DFT-r2SCAN run on initially bare cubic TaN(100), then modified (N replaced by 3 F: 1.3 per nm²), recoil ejection of F from the surface, kick along the outward normal to the F atom, which has 1 F-Ta bond to the surface and is outermost, 0.77 nm² cell at 0 K finished: initial length of the F–Ta bond to the surface = 1.92 Å, Bader charge on the kicked F atom before the kick = -0.69 e, mean partial charge from Bader analysis on the tantalum attached to it before momentum transfer = 2.27 e